When the neutral v_N defect (site 3 of 5) in CsSrN9 [C2/c] (44 atoms per supercell) is calculated with r²SCAN, the average displacement of first-nearest-neighbor atoms away from the defect site is -0.730 Å and the maximum displacement of a host atom from its unrelaxed position is 0.933 Å.
We ran r²SCAN on the neutral Ag_Ca defect (20-fold site) in Ca3Ag7Zn2 [C2/m] (36 atoms per supercell) and found that its average displacement of first-nearest-neighbor atoms away from the defect site is -0.087 Å and its maximum displacement of a host atom from its unrelaxed position is 0.418 Å.
When a neutral O vacancy in CaH2O2 [P-3m1] (45-atom cell) is calculated with r²SCAN, the average displacement of first-nearest-neighbor atoms away from the defect site is -0.950 Å and the maximum displacement of a host atom from its unrelaxed position is 0.950 Å.
We ran r²SCAN on the neutral v_Mn defect in MnHfAs2 [P-3m1] (32 atoms per supercell) and found that its average displacement of first-nearest-neighbor atoms away from the defect site is 0.059 Å and its maximum displacement of a host atom from its unrelaxed position is 0.134 Å.
We ran r²SCAN on the neutral v_La defect in La2AgCu4Ge3 [P-4m2] (30 atoms per supercell) and found that its average displacement of first-nearest-neighbor atoms away from the defect site is -0.028 Å and its maximum displacement of a host atom from its unrelaxed position is 0.142 Å.
When the neutral Ir_Ni defect in MgIr4NiGa2 [P4/mmm] (32 atoms per supercell) is calculated with r²SCAN, the average displacement of first-nearest-neighbor atoms away from the defect site is 0.034 Å and the maximum displacement of a host atom from its unrelaxed position is 0.034 Å.
We ran r²SCAN on the neutral v_As defect (next to 4 Ga) in In3Ga5As8 [Fmm2] (32 atoms per supercell) and found that its average displacement of first-nearest-neighbor atoms away from the defect site is -0.043 Å and its maximum displacement of a host atom from its unrelaxed position is 0.551 Å.
When the neutral v_Te defect (site 3 of 3) in Pb6SnSe4Te3 [Cm] (42 atoms per supercell) is calculated with GGA-PBEsol, the average displacement of first-nearest-neighbor atoms away from the defect site is -0.156 Å and the maximum displacement of a host atom from its unrelaxed position is 0.292 Å.
When the neutral v_Ga defect (site 2 of 5) in Ga5AlAs3Sb3 [Pm] (24 atoms per supercell) is calculated with r²SCAN, the average displacement of first-nearest-neighbor atoms away from the defect site is -0.249 Å and the maximum displacement of a host atom from its unrelaxed position is 0.320 Å.
When a neutral V vacancy (site 4 of 7) in V15Co [Cmmm] (32-atom cell) is calculated with r²SCAN, the average displacement of first-nearest-neighbor atoms away from the defect site is -0.112 Å and the maximum displacement of a host atom from its unrelaxed position is 0.130 Å.
We ran r²SCAN on the neutral v_Rh defect in Rh4Ni [I4/m] (30 atoms per supercell) and found that its average displacement of first-nearest-neighbor atoms away from the defect site is -0.043 Å and its maximum displacement of a host atom from its unrelaxed position is 0.072 Å.
We ran r²SCAN on the neutral v_Mo defect (site 1 of 5) in WMo14Al [P4/mmm] (32 atoms per supercell) and found that its average displacement of first-nearest-neighbor atoms away from the defect site is -0.045 Å and its maximum displacement of a host atom from its unrelaxed position is 0.045 Å.
We ran r²SCAN on a neutral Sn-on-Pd antisite in PdAu2Sn2 [C2/c] (30-atom cell) and found that its average displacement of first-nearest-neighbor atoms away from the defect site is 0.158 Å and its maximum displacement of a host atom from its unrelaxed position is 0.402 Å.
We ran r²SCAN on a neutral Na vacancy (site 1 of 2) in RbK3Na2As2 [P3m1] (32-atom cell) and found that its average displacement of first-nearest-neighbor atoms away from the defect site is 0.156 Å and its maximum displacement of a host atom from its unrelaxed position is 0.275 Å.
We ran r²SCAN on the neutral Al_Y defect (6-fold site) in Y3Al2 [P4/mbm] (30 atoms per supercell) and found that its average displacement of first-nearest-neighbor atoms away from the defect site is -0.010 Å and its maximum displacement of a host atom from its unrelaxed position is 0.165 Å.
When the neutral Co_Ge defect in Co3Ga3Ge [R-3m] (28 atoms per supercell) is calculated with r²SCAN, the average displacement of first-nearest-neighbor atoms away from the defect site is 0.039 Å and the maximum displacement of a host atom from its unrelaxed position is 0.094 Å.